DFT results

[transition-state theory on r2SCAN+rVV10] one molecule of CH4 on freestanding holey graphene with one carbon hexagon removed and the 6 C atoms bordering the hole exchanged for N (remark: not checked against measurements; the molecule can also react with the sheet; rough, by a factor of ten or more; no tunnelling): log10 k (through-sheet barrier-crossing rate k in s⁻¹ per opening, from gas at 1 bar, 25 °C) = -16.1, log10(A/s⁻¹) for barrier crossing through the sheet, per pore, from the gas at 1 bar and 25 °C = 4.1, log10 k (through-sheet barrier-crossing rate k in s⁻¹ per opening, from gas at 1 bar, 400 °C) = -3.8, log10(A/s⁻¹) for barrier crossing through the sheet, per pore, from the gas at 1 bar and 400 °C = 5.1